DFT results

We ran HSE06 on a Pb substitutional on Al in TaFe₂Al (#123) (sublattice concentration 1/8) and found that its calculated HOMO-LUMO energy gap ΔEHL is 0.000 eV.

We ran r²SCAN on a neutral Rh vacancy in Zr3Fe2Rh (P4/mmm) (24-atom cell, from the pure elements) and found that its ΔEf is 2.45 eV.

When a neutral Zr-on-Hf antisite in HfZr3Bi4 (Pmmn) (32-atom cell) is calculated with r2SCAN+SOC, the density of electronic states g(E) within roughly 0.4 eV on either side of the Fermi level is 0.569 states/eV per atom.

When an Ag substitutional on Pt (site 2 of 2) in La₃IrPt₂ (#12) (sublattice concentration 1/12) is calculated with mBEEF (remark: doubtful: it includes the strain energy of another functional's geometry), the substitutional energy is 2.13 eV.